DFT results

tungsten ditelluride [No. 187], ultrathin sheet, 3 monolayers by HSE06 hybrid DFT → electron affinity 3.52 eV
InGaSeTe, ultrathin sheet by DFT-LDA (remark: doubtful) → electron affinity 5.17 eV
KAg2PSe4 [No. 121], (100)-oriented surface, t_film = 13.7 Å by MS0 → electron affinity 3.50 eV
Mo5Se8Te2, neutral Te_Se center (site 4 of 8) in a sheet, calculated in a cell of 30 atoms by DFT-LDA (remark: doubtful) → electron affinity 3.90 eV
ZrGeSSe3 [Cmc21], sheet, 1 layer by HSE03 → electron affinity 3.92 eV
BaYAgSe3 [No. 63], (110)-oriented surface, t_film = 12.1 Å by HSE06 hybrid DFT → electron affinity 2.82 eV
ferric arsenate [No. 31], (100)-oriented surface, t_film = 8.7 Å by HSE06 hybrid DFT (remark: not the ground state) → electron affinity 5.89 eV
magnesium cyanamide [No. 166], (11-20)-oriented surface, t_film = 8.2 Å by SCAN → electron affinity 1.61 eV
SrCF [No. 12], (010)-oriented surface, t_film = 10.2 Å by DFT-LDA → electron affinity 1.36 eV
BaWN3 [No. 12], (001)-oriented surface, t_film = 12.4 Å by optB88-vdW → electron affinity 2.31 eV
TlCNS [No. 57], (010)-oriented surface, t_film = 10.0 Å by TM → electron affinity 3.40 eV
BZrN2Cl [No. 119], (100)-oriented surface, t_film = 5.9 Å by HSE06@PBE → electron affinity 3.45 eV
Ge2SnF8, neutral V_F center (site 1 of 3) in a sheet, calculated in a cell of 33 atoms by vdW-DF2 (remark: doubtful) → electron affinity 5.62 eV
PtSn2Nb2S10 [No. 8], ultrathin sheet, 1L by HSE06+D3(BJ) → electron affinity 5.61 eV
GaSe2 [No. 2], ultrathin sheet, 1L by HSE06+D3 → electron affinity 3.62 eV
GaNbO4 [I41md], (110) surface, 4.6 Å film by vdW-DF3-opt2 → electron affinity 4.77 eV
Pb3SSe2 [P-3m1], (11-20) surface, 4.3 Å film by r2SCAN meta-GGA → electron affinity 3.05 eV
AgZnPS4 [No. 82], (100)-oriented surface, t_film = 11.3 Å by HSE06 hybrid DFT → electron affinity 3.18 eV
AgCuIn2Te4 [No. 121], (100)-oriented surface, t_film = 9.5 Å by DFT (PBEsol) → electron affinity 4.82 eV
strontium dithionate [No. 146], ultrathin sheet, 1L by HSE06+D3 → electron affinity 1.77 eV
Al5PAsSb3 [No. 44], (100)-oriented surface, t_film = 8.4 Å by DFT (PBEsol) → electron affinity 4.30 eV
chalcopyrite GaAlAs2 [I-42d], (110) surface, 18.0 Å film by r2SCAN meta-GGA → electron affinity 4.13 eV
NiAu2Sb6 [No. 162], (11-20)-oriented surface, t_film = 6.8 Å by HSE06 hybrid DFT → electron affinity 4.97 eV
ScInN2 [No. 26], (010)-oriented surface, t_film = 6.1 Å by TASK → electron affinity 2.92 eV